DFT-PBE predicts that a neutral Au vacancy (V(Au)) (site 2 of 2) in monoclinic Au₂SnS₃ in Cc, #9 (periodic cell with 36 atoms) has a calculated largest Eg near the Fermi energy of 1.170 eV and a calculated occupied-unoccupied gap of 0.074 eV.